First-principles data

With LDA, we obtain for a Te dopant on a S site in GaAg₂CaS₄ (I-42m, No. 121) (substituted fraction x = 1/16) (remark: doubtful: it includes the strain energy of another functional's geometry) a ΔE_sub of 1.06 eV.
With r2SCAN, we obtain for Nb₂TaZr₃N₆ (P3m1, No. 156) a DOS near EF (about ±0.4 eV) of 0.315 states/eV per atom.
With HSE12, we obtain for FeMn₃Sc₂ (P6₃/mmc, No. 194) a DOS near EF (about ±0.4 eV) of 0.489 states/eV per atom, a near-EF spin polarization of -6.48 % and a largest single-site spin moment (m_max) of 2.833 Bohr magnetons.
With PBEsol, we obtain for GaCsP (Immm, No. 71) a DOS near EF (about ±0.4 eV) of 0.226 states/eV per atom.
Calculations on the (101) La₂SbO₂ surface (I4/mmm, No. 139) (11.5-Å-thick slab) with HSE06 (remark: doubtful) yield a workfunction of 1.98 eV.
With SevenNet-l3i5 (machine-learned potential), we obtain for Ga₂Ni₂Sr (P4/nmm, No. 129) a shear modulus (VRH average) of 16.85 GPa, an E_Hill of 47.27 GPa, an elastic stiffness coefficient c11 of 110.5 GPa, an elastic stiffness coefficient c12 of 51.89 GPa, an elastic stiffness coefficient c13 of 76.04 GPa and an elastic stiffness coefficient c33 of 111.0 GPa.
Calculations on In₆Ti₅Hf (Immm, No. 71) with PBEsol yield a volume of 18.8 Å³ per atom.
With LDA, we obtain for a 2D form of ZrTe (P4/nmm, No. 129) (2-layer) a workfunction of 3.84 eV.
With r2SCAN, we obtain for ordered CdGeP₁.₅As₀.₅ (C2, No. 5) an E_form of -0.16 eV per atom.
With PBEsol, we obtain for a vanadium dopant on a Si site in B20 NiSi (P2₁3, No. 198) (substituted fraction x = 1/16) a ΔE_sub of -0.01 eV.
With MACE-MPA-0 (machine-learned potential), we obtain for the (010) surface of ZrInSb2 (Amm2) (5.9 Å film) a specific surface energy of 0.75 J/m^2.
With r2SCAN, we obtain for HfTiV3Mo2 (C2/m) a ρ_calc of 8.761 g cm⁻³, an average nearest-neighbour interatomic distance of 2.618 angstrom, a lattice parameter a of 13.06 angstrom, a lattice parameter b of 4.416 angstrom, a unit-cell parameter c of 7.662 angstrom and a β (conventional cell) of 101.6 deg.
Calculations on the (110) GaCoGe surface (F-43m, No. 216) (5.9-Å-thick slab) with HSE06 yield a calculated electronic band gap of 0.00 eV.
Calculations on NiCo₄ (C2/m, No. 12) with MACE-MPA-0 (machine-learned potential) (remark: without LO-TO splitting) yield a highest phonon wavenumber at q = 0 (without LO–TO splitting) of 244 cm⁻¹.
Calculations on a N dopant on an O site in La₅Si₃O (Fmmm, No. 69) (substituted fraction x = 1/4) with SevenNet-0 (machine-learned potential) yield a ΔE_sub of 3.03 eV.
Calculations on a Sb dopant on a S site (3-fold site) in Al₂S₃ (I4₁md, No. 109) (substituted fraction x = 1/24) with PBEsol yield a net spin magnetization integrated over the cell of 1 Bohr magnetons and a largest single-site spin moment (m_max) of 0.284 Bohr magnetons.